DFT results

gallium(III) arsenate in C2/m / RPA@r2SCAN / formation energy: -1.61 eV/atom [experiment: GaAsO4 (P3121): formation enthalpy -240.6 kcal/mol (298 K)]
Pb2Cd2SeTe3 in I4/mmm / r2SCAN-L (remark: doubtful: it includes the strain energy of another functional's geometry) / formation energy: -0.45 eV/atom
Ru2GdGeSi in I4mm / DFT (PBEsol) / formation energy: -0.80 eV/atom
ZnAuSrAs2 in I-4m2 / DFT (r2SCAN) / formation energy: -0.59 eV/atom
Zr6PtAl2 in P-62m / LAK (remark: doubtful: it includes the strain energy of another functional's geometry) / formation energy: -0.56 eV/atom
C30H16N9 in P-1 / HSE06+D3(BJ) / formation energy: 0.20 eV/atom
AgCsBr2I in I4/mmm / PET-OMAD-S (machine-learned potential) / formation energy: -0.97 eV/atom
GaCaNO in Pca21 / SevenNet-l3i5 (machine-learned potential) / formation energy: -1.57 eV/atom
Nb3Te2 in I4/mmm / r2SCAN+rVV10 (remark: doubtful: it includes the strain energy of another functional's geometry) / formation energy: -0.41 eV/atom
Sn3S2Se4 in P3m1 / mBEEF (remark: doubtful: it includes the strain energy of another functional's geometry) / formation energy: -0.33 eV/atom
PdPt9Mg2 in P4/mmm / hybrid DFT (HSE06) / formation energy: -0.49 eV/atom
lutetium monotelluride in P-6m2 / DFT (r2SCAN) / formation energy: -1.27 eV/atom
YLaRb2O4 in P2/m / mBEEF / formation energy: -2.93 eV/atom
Pt3Nb2 in I4/mmm / DFT (r2SCAN) / formation energy: -0.68 eV/atom
Zr5SSe4Te5 in P3m1 / r2SCAN+rVV10 / formation energy: -1.33 eV/atom
SnAlV6 in P3 / hybrid DFT (HSE06) (remark: doubtful: it includes the strain energy of another functional's geometry) / formation energy: -0.18 eV/atom
C18H10Se2 in P21/c / r2SCAN+D3(BJ) / formation energy: 0.01 eV/atom
Sn2NiPd4Co in Amm2 / DFT (r2SCAN) (remark: doubtful: it includes the strain energy of another functional's geometry) / formation energy: -0.27 eV/atom
Hf2SnO in Cc / DFT-LDA / formation energy: -1.61 eV/atom
Cu2Al2SeTe3 in C2 / DFT (r2SCAN) / formation energy: -0.50 eV/atom
Hf2PbBaO6 in Pmm2 / DFT (r2SCAN) / formation energy: -3.30 eV/atom
rock-salt mercury(II) sulfide in Fm-3m / DFT (r2SCAN) / formation energy: -0.04 eV/atom [experiment: HgS (P3121): formation enthalpy -58.2 kJ/mol, or -0.302 eV/atom (298 K, red form)]
Hg2Cd5S7 in R3m / DFT (PBEsol) / formation energy: -0.49 eV/atom
InBN2 in R3m / DFT-LDA (remark: doubtful: it includes the strain energy of another functional's geometry) / formation energy: -0.16 eV/atom
Sn3Si13 in R3m / vdW-DF (remark: doubtful: it includes the strain energy of another functional's geometry) / formation energy: 0.16 eV/atom
CaTiSeO6 in P-31m / DFT (PBEsol) / formation energy: -1.92 eV/atom
Ba3C in Cmme / MACE-MPA-0 (machine-learned potential) (remark: doubtful: it relaxed to a cell whose proportions differ from the given one's by over 8%) / formation energy: 0.50 eV/atom
BaSr2AsPO8 in R3m / DFT-LDA (remark: doubtful: it includes the strain energy of another functional's geometry) / formation energy: -2.89 eV/atom
Zn5SeTe4 in I-4m2 / DFT-LDA (remark: doubtful: it includes the strain energy of another functional's geometry) / formation energy: -0.45 eV/atom
ZnMg3CsPAs2 in Pmm2 / DFT (r2SCAN) / formation energy: -0.73 eV/atom
Ba8Cu3Au3Zn2 in Fmm2, Fmm2 order with 25% unlike pairs / DFT (PBEsol) / formation energy: -0.29 eV/atom
Co5Ru4 in I4/mmm / DFT-LDA (remark: doubtful: it includes the strain energy of another functional's geometry) / formation energy: 0.20 eV/atom